With hybrid DFT (HSE06), we obtain for MgHg2STe2 [No. 1] a length of lattice vector a of 4.476 Å, a unit-cell parameter b of 6.253 Å, a lattice parameter c of 7.709 Å, a ρ_calc of 6.318 g cm⁻³, an average nearest-neighbor distance of 2.612 Å and an average distance from Te to its 4 nearest neighbors of 2.812 Å.

With rev-vdW-DF2, we obtain for WPd7 [No. 139] a density of states within about 0.4 eV of the Fermi energy of 0.870 states/eV per atom.

Calculations on the V5Ru2(1 0 0) surface [No. 12] (13.9 Å thick film) with DFT (r2SCAN) yield an E_vac − EF of 3.98 eV.

With optPBE-vdW, we obtain for an oxygen-on-nitrogen substitution (site 1 of 2) in Ti8CN3 [No. 115] (sublattice concentration 1/6) (remark: doubtful: it includes the strain energy of another functional's geometry) a substitutional energy of -1.75 eV.

With PET-OMat-S (machine-learned potential), we obtain for VWPd4 [No. 123] a mean atomic volume of 15.0 Å3/atom.

Calculations on a bismuth-on-lead substitution (site 7 of 9) in PGO [No. 143] (sublattice concentration 1/15) with hybrid DFT (HSE06) (remark: doubtful) yield a total magnetic moment per cell of 0.500 μ_B and a max. atomic spin moment ms of 0.019 μ_B.

With DFT (r2SCAN), we obtain for the RuOsTe4(1 1 0) surface [No. 10] (12.8 Å thick film) a conduction band minimum below the vacuum level of 4.15 eV.

With DFT (r2SCAN), we obtain for the InSn3(1 0 0) surface [No. 139] (7.0 Å thick film) (remark: doubtful) a density of states within about 0.2 eV of the Fermi energy of 0.621 states/eV per atom.

With hybrid DFT (HSE06), we obtain for neutral interstitial nitrogen in Sr3CaAl8 [No. 156] (36-atom cell, μi = μi(pure element)) (remark: doubtful: it includes the strain energy of another functional's geometry) an energy of formation of -0.67 eV.

Calculations on a neutral K vacancy in KCaAs [P4/nmm] (24-atom cell) with TASK yield a total magnetic moment per cell of 1 μ_B and a max. atomic spin moment ms of 0.220 μ_B.

With SevenNet-0+D3(BJ) (machine-learned potential), we obtain for the NiAs-type barium monoxide(10-10) surface (6.5 Å thick film) a specific surface energy of 0.66 J/m².

Calculations on the Mg2Y2Cu(0 1 0) surface [No. 72] (13.5 Å thick film) with DFT (PBEsol) yield a density of states within about 0.2 eV of the Fermi energy of 0.976 states/eV per atom.